transition-state theory on r²SCAN+rVV10 run on amorphous SiO2 with 4.1 OH per nm², carrying the product of O-H* + RuCp2 → O-Ru(C5H5)* + CpH, reaction Ru(C5H5)* + H2 → RuH* + CpH, 1.45 nm² surface unit cell, gas-phase pressure of 10 Pa (remark: not checked against measurements; a lower path may exist; a structure isn't fully relaxed; one patch of a glass that a learned potential made; the precursor's own reaction is doubtful; the product can fall back, so it assumes a further step that takes 1 s; the slab has a lower form) finished: log10 of the net turnover frequency in s⁻¹ at 150 °C, neglecting competing reactions = -13.3, log10 of the net turnover frequency in s⁻¹ at 250 °C, neglecting competing reactions = -12.9, log10 of the net turnover frequency in s⁻¹ at 350 °C, neglecting competing reactions = -12.7, log10 of the net turnover frequency in s⁻¹ at 450 °C, neglecting competing reactions = -12.5
transition-state theory on optB88-vdW//r²SCAN+rVV10 run on clean (0001) surface of ruthenium, reaction Ru(EtCp)2 → C14H17Ru* + H* (by C-H scission; Ru(EtCp)2 = bis(ethylcyclopentadienyl)ruthenium) at a full inhibitor layer of methanesulfonic acid (bound by MeSO3H → CH3SO3* + ½ H2; 5.7 per nm²), less one molecule per cell,, 1.57 nm² surface unit cell, gas-phase pressure of 10 Pa (remark: not checked against measurements; assumes that the H is carried off; with estimated vibrations) finished: log10 of the net turnover frequency in s⁻¹ at 150 °C, neglecting competing reactions = -7.5, log10 of the net turnover frequency in s⁻¹ at 250 °C, neglecting competing reactions = -6.3, log10 of the net turnover frequency in s⁻¹ at 350 °C, neglecting competing reactions = -5.5
transition-state theory on HSE06-D3(BJ)//r²SCAN+rVV10 run on amorphous HfO₂ with 6.7×10¹⁴ OH/cm², reaction C3H9OSi* + H2O → C3H10OSi + OH* at a full inhibitor layer of hexamethyldisilazane (bound by SiMe3(NHSiMe3) + H* → SiC3H9* + SiC3H11N; 2.5 per nm²), 1.19 nm² surface unit cell, gas-phase pressure of 10 Pa (remark: r2SCAN+rVV10 missed its lab check on layers' densities and losses; one patch of a glass that a learned potential made) finished: log10 of the net turnover frequency in s⁻¹ at 150 °C, neglecting competing reactions = -1.7, log10 of the net turnover frequency in s⁻¹ at 250 °C, neglecting competing reactions = -1.3, log10 of the net turnover frequency in s⁻¹ at 350 °C, neglecting competing reactions = -1.0, log10 of the net turnover frequency in s⁻¹ at 450 °C, neglecting competing reactions = -0.8
transition-state theory on rev-vdW-DF2//r²SCAN+rVV10 run on amorphous Si3N4 with 4.3 NH2 and 4.3 NH per nm², reaction [C5H7O2]* + Ru(dmpd)2 → dmpd* + [C5H7O2]Ru(dmpd) (Ru(dmpd)2 = bis(2,4-dimethylpentadienyl)ruthenium) at a full inhibitor layer of acetylacetone (enol) (bound by Hacac + NH2* → C5H7O2* + NH3; 3.4 per nm²), less one molecule per cell,, 1.16 nm² cell, gas at 10 Pa (remark: not checked against measurements; from a constrained structure, not a true saddle; its edge-sharing tetrahedra may be unusually reactive; one patch of a glass that a learned potential made; the final products' energy is unknown; the slab has a lower form; with estimated vibrations) finished: log10 of the net turnover frequency in s⁻¹ at 150 °C, neglecting competing reactions = -78.2, log10 of the net turnover frequency in s⁻¹ at 250 °C, neglecting competing reactions = -63.7, log10 of the net turnover frequency in s⁻¹ at 350 °C, neglecting competing reactions = -53.8
transition-state theory on HSE06-D3(BJ)//r²SCAN+rVV10 run on amorphous Al2O3 with 7.2 OH per nm², carrying the product of Mo(cht)(CO)3 → Mo(cht)(CO)2* + CO, reaction Mo(cht)(CO)2* + H2 → Mo(cht)(CO)2(H2) (which leaves the surface), 1.11 nm² surface unit cell, gas-phase pressure of 10 Pa (remark: not checked against measurements; one patch of a glass that a learned potential made; the slab has a lower form) finished: log10 of the net turnover frequency in s⁻¹ at 150 °C, neglecting competing reactions = -6.9, log10 of the net turnover frequency in s⁻¹ at 250 °C, neglecting competing reactions = -4.2, log10 of the net turnover frequency in s⁻¹ at 350 °C, neglecting competing reactions = -2.8, log10 of the net turnover frequency in s⁻¹ at 450 °C, neglecting competing reactions = -1.9
transition-state theory on optB88-vdW//r²SCAN+rVV10 run on clean (110) surface of tungsten, reaction Mo(CO)6 → Mo(CO)5* + CO* at a full inhibitor layer of iodoethane (bound by EtI → C2H4* + I* + ½ H2; 2.7 per nm²), 1.48 nm² surface unit cell, gas-phase pressure of 10 Pa (remark: not checked against measurements; from a constrained structure, not a true saddle; the inhibitors move aside, over an unknown barrier; the product can fall back, so it assumes a further step that takes 1 s; the top may be a constrained point on the way into the layer; with estimated vibrations) finished: log10 of the net turnover frequency in s⁻¹ at 150 °C, neglecting competing reactions = -4.5, log10 of the net turnover frequency in s⁻¹ at 250 °C, neglecting competing reactions = -4.9, log10 of the net turnover frequency in s⁻¹ at 350 °C, neglecting competing reactions = -6.6